When an O atom (bonded to 2 In and 1 Zn; 3.77 Å from the defect) at an O vacancy (charge +2; the missing O was bonded to 1 In, 1 Ga and 2 Zn; nearest metals Zn at 2.0 Å, Zn at 2.3 Å, In at 2.6 Å, Ga at 2.6 Å and In at 3.3 Å) in amorphous In-Ga-Zn oxide (In:Ga:Zn = 3:1:2) is calculated with HSE06 on r2SCAN geometries (remark: such values missed their lab check; a learned potential made the glass), the oxygen-17 quadrupolar coupling C_Q is 5.93 MHz. We ran rev-vdW-DF2 on HCO adsorbed on Ni(111) and found that its net QTAIM charge on the adsorbate is -0.43 e, its work function change upon adsorption at one adsorbate per 0.85 nm² is -0.10 eV and its wavenumber of the stiffest harmonic adsorbate mode is 2858 cm-1.